When tetragonal Co2TaTiSiP (space group P-4m2, no. 115) is calculated with r2SCAN+rVV10, the magnetization M is 0.00 Bohr magnetons per atom.
We ran r²SCAN on hexagonal Ti6BAs2 (space group P-62m, no. 189) and found that its magnetization M is 0.00 Bohr magnetons per atom.
We ran HSEsol on hexagonal ZnSrOTe (space group P6_3mc, no. 186) and found that its magnetization M is 0.00 Bohr magnetons per atom.
We ran r²SCAN on tetragonal Ru3Ta2Mg2 (space group I4/mmm, no. 139) and found that its magnetization M is 0.00 Bohr magnetons per atom.
When tetragonal LaLi2Si2C (space group I4/mmm, no. 139) is calculated with GGA-PBEsol, the magnetization M is 0.00 Bohr magnetons per atom.
When monoclinic Ta4AgY11O28 (space group P2, no. 3) is calculated with r2SCANh, the magnetization M is 0.00 Bohr magnetons per atom.
We ran r2SCANh on tetragonal Hg7Cu16BaGe8S32 (space group P-42m, no. 111) and found that its magnetization M is 0.00 Bohr magnetons per atom.
When monoclinic Zn15Mg16NaTe31F (space group Cm, no. 8) is calculated with HSEsol, the magnetization M is 0.00 Bohr magnetons per atom.